{"compound": "Na3LaCl6", "space_group": "#148", "method": "optB86b-vdW", "theoretical band gap [eV]": 4.52}
{"compound": "Ga2GeBi", "space_group": "#122", "system": "neutral vacancy on the Ge sublattice, 32-atom supercell, elemental reference states", "method": "GGA-PBEsol", "defect formation energy [eV]": 1.47}
{"compound": "Pt4NiCu5", "space_group": "C2/m", "method": "PBEsol+DMFT", "largest lasting moment of a d shell in the paramagnet [μB]": 0.403, "largest instantaneous moment of a d shell [μB]": 1.040, "mass enhancement of the quasiparticles": 1.334}
{"compound": "Hf4O", "space_group": "Pm-3m", "method": "r²SCAN", "lattice constant a [Å]": 4.492}
{"compound": "HgAt2", "space_group": "#137", "system": "In incorporated on the Hg sublattice, 1 out of 8", "method": "SCAN+rVV10", "remark": "doubtful: it includes the strain energy of another functional's geometry", "substitution energy [eV]": -0.13}
{"compound": "Li8O2Br3Cl", "space_group": "Amm2", "method": "HSE", "theoretical band gap [eV]": 6.12}
{"compound": "PbSn4SeTe4", "space_group": "#139", "system": "(100) face, film 4.4 angstroms in thickness", "method": "r²SCAN", "theoretical band gap [eV]": 1.23}
{"compound": "Ru2IrNiAl4", "space_group": "#166", "system": "neutral vacancy on the Al sublattice (14-fold site), 32-site supercell", "method": "r²SCAN", "density of states within about 0.4 eV of the Fermi level [states/eV per atom]": 0.315}
{"compound": "Fe6Ga2Al", "space_group": "C2/m", "method": "GGA-PBEsol", "remark": "without LO-TO splitting", "top optical phonon [cm-1]": 371}
{"compound": "TaNb2C3", "space_group": "P4/nmm", "system": "(100) surface, 7.9 Å film", "method": "GGA-PBEsol", "surface energy [J/m2]": 3.52}
{"compound": "Cu3Au-type PtNi3", "system": "(311) face, film 5.4 angstroms in thickness", "method": "GGA-PBEsol", "net moment [μB/atom]": 0.66}
{"compound": "uranium dibismuthide", "space_group": "#129", "system": "(001) face, film 8.8 angstroms in thickness", "method": "rVV10", "remark": "not the ground state", "net moment [μB/atom]": 0.73}
{"compound": "tantalum triselenide", "space_group": "#11", "system": "Au incorporated on the Ta sublattice (site 1 of 2), 1 out of 12", "method": "r2SCAN+rVV10", "density of states within about 0.4 eV of the Fermi level [states/eV per atom]": 0.243}
{"compound": "TiSn4S2Se8", "space_group": "P3m1", "method": "SCAN+rVV10", "theoretical widest gap near the Fermi level [eV]": 0.329, "theoretical gap between filled and empty levels [eV]": 0.329}
{"compound": "Hg2ZnO3", "space_group": "Cmc21", "system": "(100) surface, 15.8 Å film", "method": "r²SCAN", "ionization energy [eV]": 5.24}
{"compound": "CaSn2S3", "space_group": "#139", "method": "optPBE-vdW", "hole mass (harmonic mean over directions) [m_e]": 0.097}